TiTa2NiAl8 (space group Pmm2) was studied in DFT-PBEsol, where its formation energy equals -0.29 eV/atom.

TiMn$_{4}$Mo (space group F$\bar{4}$3m) was studied in TPSS, where its formation energy equals -0.15 eV/atom.

Within DFT (LDA), ZrMo$_{2}$O$_{8}$ (space group C2/m) (remark: doubtful: it includes the strain energy of another functional's geometry) is found to have a formation energy of -2.75 eV/atom.

NaAu$_{5}$Zn (space group I$\bar{4}$m2) was studied in DFT-r2SCAN, where its formation energy equals -0.25 eV/atom.

Hf$_{4}$S$_{5}$Te$_{3}$ (space group P3m1) was studied in r²SCAN+D3(BJ), where its formation energy equals -1.52 eV/atom.

Fe$_{3}$CuPtNi$_{7}$ (space group Pmmm) was studied in DFT-r2SCAN, where its formation energy equals -0.13 eV/atom.

InB3N4 (space group Amm2) was studied in MS2 (remark: doubtful: it includes the strain energy of another functional's geometry), where its formation energy equals -0.35 eV/atom.

Within SCAN+rVV10, V2IrNi2Si4 (space group P3m1) is found to have a formation energy of -0.30 eV/atom.

Within MS0, Mg5Ag6Ga (space group Immm) (remark: doubtful: it includes the strain energy of another functional's geometry) is found to have a formation energy of -0.29 eV/atom.

BaPb5O6 (space group C2/m) was studied in optB88-vdW (remark: doubtful: it includes the strain energy of another functional's geometry), where its formation energy equals -1.48 eV/atom.

Ti$_{4}$TaC$_{5}$ (space group I4/m) was studied in DFT-PBEsol, where its formation energy equals -0.93 eV/atom.

Within rSCAN, Hf$_{3}$TiSe$_{8}$ (space group R$\bar{3}$m) (remark: doubtful: it includes the strain energy of another functional's geometry) is found to have a formation energy of -1.48 eV/atom.

W$_{2}$NbGe$_{2}$ (space group P4/mbm) was studied in DFT-PBEsol, where its formation energy equals 0.09 eV/atom.

V2Pt6B (space group Fm-3m) was studied in SCAN (remark: doubtful: it includes the strain energy of another functional's geometry), where its formation energy equals -0.47 eV/atom.

MnCu$_{2}$TeO$_{6}$ (space group R3) was studied in MS-PBEl (remark: doubtful: it includes the strain energy of another functional's geometry), where its formation energy equals -0.84 eV/atom.

Within PET-OMat-S (machine-learned potential), In2Ga2B4AsP7 (space group P1) (P1 order with 25% unlike pairs) is found to have a formation energy of -0.10 eV/atom.

Pb2NbO4 (space group I4/mmm) was studied in DFT (LDA), where its formation energy equals -2.13 eV/atom.

Ta$_{5}$WRu$_{6}$ (space group Immm) was studied in BLYP (remark: doubtful: it includes the strain energy of another functional's geometry), where its formation energy equals -0.29 eV/atom.

Within WC, PbGeAs$_{2}$ (space group Fdd2) (remark: doubtful: it includes the strain energy of another functional's geometry) is found to have a formation energy of 0.05 eV/atom.

Within SevenNet-0 (machine-learned potential), BaZrNi$_{2}$Sb$_{2}$ (space group R3m) is found to have a formation energy of -0.71 eV/atom.

Within MS1, CoAl$_{2}$TeO$_{8}$ (space group Cmmm) (remark: doubtful: it includes the strain energy of another functional's geometry) is found to have a formation energy of -1.98 eV/atom.

Within TPSS, RaAs$_{2}$O$_{6}$ (space group P$\bar{3}$1m) (remark: doubtful: it includes the strain energy of another functional's geometry) is found to have a formation energy of -1.74 eV/atom.

Within SevenNet-0 (machine-learned potential), CuNi$_{7}$Sn$_{8}$ (space group P$\bar{3}$m1) is found to have a formation energy of -0.23 eV/atom.

Ag$_{7}$Cd (space group Fmmm) was studied in DFT-r2SCAN, where its formation energy equals -0.03 eV/atom.

Within DFT (LDA), Na$_{2}$ZnSiS$_{4}$ (space group Pc) (remark: doubtful: it includes the strain energy of another functional's geometry) is found to have a formation energy of -1.06 eV/atom.

Within DFT-r2SCAN, CdScPS (space group R3m) is found to have a formation energy of -1.03 eV/atom.

HfMoSi$_{3}$C$_{5}$ (space group P3m1) was studied in WC (remark: doubtful: it includes the strain energy of another functional's geometry), where its formation energy equals 0.01 eV/atom.

Within DFT-PBEsol, Pb$_{2}$CuWO$_{6}$ (space group Fm$\bar{3}$m) is found to have a formation energy of -1.45 eV/atom.

Pd5Zn4Al (space group P4/mmm) was studied in r²SCAN+SOC, where its formation energy equals -0.65 eV/atom.

Within LAK, Pt$_{6}$InGe (space group Fmmm) (remark: doubtful: it includes the strain energy of another functional's geometry) is found to have a formation energy of -0.15 eV/atom.

Within DFT-r2SCAN, ZrNbPt$_{2}$Pd$_{4}$ (space group P4/mmm) is found to have a formation energy of -0.68 eV/atom.

Within DFT-r2SCAN, CuZnS$_{2}$O$_{8}$ (space group C2/m) is found to have a formation energy of -1.39 eV/atom.